First-principles data

The (11-20) surface of Ti2NbAl3 (P-3m1) (9.0 Å film) was studied in PBEsol, where its average nearest-neighbor distance equals 2.662 Å, its film thickness measured between the outermost atomic centers equals 7.149 Å and its shortest interatomic distance equals 2.605 Å.

Within r2SCAN, a BiIrO4(001) slab (P2_1/c) (3.7 Å slab) is found to have an average nearest-neighbor distance of 1.906 Å, a film thickness measured between the outermost atomic centers of 3.339 Å and a shortest interatomic distance of 1.797 Å.

a CuAu4(100) slab (I4/m) (9.6 Å slab) was studied in PBEsol, where its average nearest-neighbor distance equals 2.704 Å, its film thickness measured between the outermost atomic centers equals 8.748 Å and its shortest interatomic distance equals 2.652 Å.

The (10-10) surface of CoPt2 (P-62m) (18.9 Å film) was studied in PBEsol, where its average nearest-neighbor distance equals 2.576 Å, its film thickness measured between the outermost atomic centers equals 17.09 Å and its shortest interatomic distance equals 2.516 Å.

a Rb4CsI5(11-20) slab (R-3m) (7.8 Å slab) was studied in HSE06, where its average nearest-neighbor distance equals 3.681 Å, its film thickness measured between the outermost atomic centers equals 5.416 Å and its shortest interatomic distance equals 3.621 Å.

Within r2SCAN, a CrTi2CN2(010) slab (Immm) (8.3 Å slab) is found to have an average nearest-neighbor distance of 2.054 Å, a film thickness measured between the outermost atomic centers of 6.520 Å and a shortest interatomic distance of 1.974 Å.

a Co2La2Ge2N(010) slab (C2/m) (7.9 Å slab) was studied in r2SCAN, where its average nearest-neighbor distance equals 2.134 Å, its film thickness measured between the outermost atomic centers equals 6.115 Å and its shortest interatomic distance equals 1.709 Å.

Within r2SCAN, a Hg5Se3Te2(100) slab (Imm2) (8.9 Å slab) is found to have an average nearest-neighbor distance of 2.642 Å, a film thickness measured between the outermost atomic centers of 7.599 Å and a shortest interatomic distance of 2.590 Å.